ordered Sc0.5Al0.5N (space group Pmc21), Al antisite on the N site, site 2a at 0 0.18 0.56, in the growth that favours it most by r²SCAN with HSE06 band edges (remark: further charges may be stable) → formation energy with Fermi level at valence band top (charge -2) 11.72 eV
2H-MoS2, complex of a Se atom occupying a S lattice site and a missing S atom by HSE06 hybrid DFT → binding energy (positive if they attract) (Fermi level at the valence band's top) 0.02 eV, binding energy (positive if they attract) (Fermi level at mid-gap) 0.02 eV, binding energy (positive if they attract) (between neutral defects) 0.02 eV
VBiCaO5 (0 1 1) surface (space group Pbca), O termination above O, CaV, O, O and BiO2, from the bulk band edges by r2SCAN meta-GGA → ionization energy 6.8 eV
gamma-Ca2SiO4 (1 0 0) surface (space group Pnma), Ca termination above 2 O, from the bulk band edges by HSE06 hybrid DFT → ionization energy 5.5 eV
ScAgBaSe3 (space group P21/m), Ba antisite on the Ag site, in the growth that favours it most by r²SCAN+rVV10 with HSE06 band edges → formation energy with Fermi level at valence band top (charge +1) 2.65 eV, formation energy with Fermi level at valence band top (charge 0) 4.04 eV
Ca5P3F (space group P63/mcm), (0001) surface, ending in half a plane of Ca2F over Ca3P3, from the bulk band edges by r2SCAN meta-GGA → electron affinity 1.1 eV
BiSrO2Br (space group Cmcm), missing Sr atom by r²SCAN with HSE06 band edges → unpaired electrons (charge -1) 1, unpaired electrons (charge -2) 0.00
GaP, B diffusing interstitially, q=-1 by HSE06 hybrid DFT → migration barrier (in all three dimensions) 0.91 eV
Si, interstitial Fe atom by HSE06 hybrid DFT → transition level above valence band (+1/0) 0.73 eV, transition level below conduction band (+1/0) 0.41 eV; vs experimental value: Si (Fd-3m): defect level above the valence band = 0.4 eV (single crystal, for Fe, interstitial, donor), defect level below the conduction band = 0.8 eV (for Fe, donor (+/0), interstitial)
CsCoCl3·2H2O (space group Pcca), (100) surface, ending in half a plane of CsCl over H, from the bulk band edges by r²SCAN+U → ionization energy 6.4 eV
half-Heusler PdYSb (space group F-43m), N atom occupying a Sb lattice site, in the growth that favours it most by r²SCAN with HSE06 band edges → formation energy with Fermi level at valence band top (charge 0) 4.20 eV, formation energy with Fermi level at valence band top (charge -1) 4.31 eV, formation energy with Fermi level at valence band top (charge -2) 4.83 eV
PtAgAsS2 (1 0 0) surface (space group Cmc21), PtAgAsS2 termination above PtAgAsS2 by r2SCAN meta-GGA → surface energy 0.8 J/m2
TiP (space group P63/mmc), neutral Ti vacancy, Ti-rich by r2SCAN meta-GGA → defect formation energy 3.6 eV
hexagonal La2O3 (space group P-3m1), complex of a missing La atom and an interstitial H atom by PBE0 (remark: the host may rearrange around v_La–H_i(0); the host may rearrange around v_La(-1)) → binding energy (positive if they attract) (v_La(-1) + H_i(+1) → v_La–H_i(0)) 1.20 eV
ZrCs2F6 (space group P-3m1), Ba atom occupying a Cs lattice site, in the growth that favours it most by r²SCAN with HSE06 band edges (remark: further charges may be stable) → formation energy with Fermi level at valence band top (charge +1) -6.53 eV, formation energy with Fermi level at valence band top (charge 0) 0.58 eV, formation energy with Fermi level at valence band top (charge -1) 10.35 eV
Ba7Zr(BO3)6 (space group R-3), B vacancy, in the growth that favours it most by r²SCAN with HSE06 band edges → formation energy with Fermi level in mid gap 2.02 eV